{"formula": "gaseous PH(OH)", "case": "name: hydrido(hydroxo)phosphorus", "xc": "G0W0@ωB97X-D3(BJ)//ωB97X-D3(BJ)", "remark": "not checked against measurements", "BE of occupied level 7 (levels counted from the highest, degeneracies grouped) [eV]": 16.3, "BE of occupied level 8 (levels counted from the highest, degeneracies grouped) [eV]": 16.7, "BE of occupied level 9 (levels counted from the highest, degeneracies grouped) [eV]": 20.5, "BE of occupied level 10 (levels counted from the highest, degeneracies grouped) [eV]": 21.0, "BE of occupied level 11 (levels counted from the highest, degeneracies grouped) [eV]": 32.3}
{"formula": "cubic TiSrO3", "sg": "Pm-3m, #221", "case": "Ni_{Ti}", "xc": "DFT-r2SCAN", "remark": "this charge state isn't settled", "nickel Bader net charge at a total defect charge of +2 [e]": 1.55}